First-principles data

crystal, case, method, remark, C_Q (e²qQ/h) of ¹⁷O [MHz], electric-field-gradient (EFG) asymmetry η
amorphous InGaZnO4, "O atom (bonded to 1 In, 1 Ga and 2 Zn; 3.23 Å from the defect) at an O vacancy (charge +2; the missing O was bonded to 2 In and 2 Zn; nearest metals Zn at 2.0 Å, In at 2.2 Å, In at 2.5 Å, Zn at 2.6 Å and Ga at 3.1 Å)", r2SCAN meta-GGA, such values missed their lab check; a learned potential made the glass; includes a lasting rearrangement of the glass, 2.55, 0.15